First-principles data

DD-PBE0 on HSE06 geometries predicts that a pair made of the H interstitial and O-site F in alpha-quartz GeO2 (charge +1, spin 1/2, about C1 symmetry, nucleus: O with 2 Ge at 1.75 to 1.76 Å, 1.76 Å from the atom with the most spin) (remark: this charge is never the stable one) has a ¹⁷O Fermi contact term of -43.0 MHz, a ¹⁷O dipolar hyperfine coupling T (A∥ = a_iso + 2T) of -20.1 MHz, a CQ(¹⁷O) of -6.79 MHz and a N↑ − N↓ in the atom's Voronoi cell of 0.108 electrons.
PBEsol on HSE06 geometries gives a pair made of Hf-site Sc and O-site C in baddeleyite-type HfO2 (charge +2, spin 1/2, on the O site with 3 Hf at a mean 2.08 Å, about C1 symmetry, nucleus: Sc with 6 O at 2.04 to 2.24 Å and 1 C at 2.65 Å, part of the defect, 2.65 Å from the atom with the most spin) (remark: not checked against measurements; the sign means little, as η is near 1) an e²qQ/h of ⁴⁵Sc of -19.6 MHz.
r2SCAN-D4//ωB97X-D3(BJ) gives the gas-phase dissociative ionization e⁻ + RuH(iPr-amd)(CO)2 → RuH(CO)2 + iPr-amd⁺ (rearranged) + 2 e⁻ (iPr-amd: N,N'-diisopropylacetamidinato) (remark: not checked against measurements) an Eth (thermochemical, 0 K) of 9.92 eV.
r2SCAN gives a missing silicon atom near the interface of pseudomorphic Si0.5Ge0.5 on Si(001) (2.0 Å on the Si side of interface 1, site bonded to 4 Si atoms) (remark: one site in one model; one charge is only metastable; a nearby site is lower; a lower state of another sort isn't counted; the same calculation in HSE06 missed its lab check) a trap energy ET − EV for the +2/+1 transition, with respect to the Si0.5Ge0.5 valence band of -0.45 eV, a trap energy ET − EV for the +2/0 transition, with respect to the Si0.5Ge0.5 valence band of -0.44 eV and a trap energy ET − EV for the +1/0 transition, with respect to the Si0.5Ge0.5 valence band of -0.44 eV.
B3LYP-D4/C-PCM predicts that the aqueous oxidation of the Si-Si bond of SiHF-Si on an edge of a ten-atom cage cut from silicon and capped with H, as on a (100) face (a cluster model of silicon) by H2O2 with HF (3 further explicit waters, etchant at 1 mol/L, its parts already together, multistep oxidation) (remark: this method missed its lab check) has a Gibbs free energy increase at 25 °C between the two points that define the ωB97M-V barrier of 71.9 kJ/mol.
r2SCAN+rVV10 gives an O DB with two Hf back bonds near the amorphous HfO2/monolayer WS2 interface (within non-crystalline HfO2, 1.5 Å from interface no. 2) (remark: one site in one model; shallow levels aren't counted) a stable charge state q for all Fermi levels in the gap of the WS2 monolayer of -1 e.
r2SCAN+rVV10 predicts that the etch step *AlF + *N + HF(g) + HF(g) → *AlF-F + *N-H + HF(g) (HF splitting its H-F bond over AlF and N, with a second HF as the proton's relay) on AlN(0001) bearing 0.75 F per topmost Al (site with four N–Al bonds (1.91, 1.93, 1.94, 1.95 Å) on one N in the starting structure, 1.00 nm² per cell) (remark: not checked against measurements; other bonds change too; the polar slab has an unscreened field) has a ΔE_rxn with reactants and products at infinite separation of -1.56 eV.
RPBE gives Ta replacing Ti at the coherent interface between C54-TiSi2(001) and O-terminated α-quartz SiO2(0001) (1 solute per 0.59 nm², 1:1 surface-cell coincidence, twist 0.1°, SiO2 strain -2.9% and -3.4%, axes set so that a < b < c) (remark: the same calculation in r2SCAN missed its lab check; an idealized interface, with no sites tried inside the SiO2; the conductor would break within itself first; the fracture surfaces are metastable; the bare oxygen-rich face may have a lower form) a solute-induced change in the work of separation per solute atom in the Rice-Wang model, solute on the TiSi2 side after fracture (negative = embrittling) of -0.04 eV.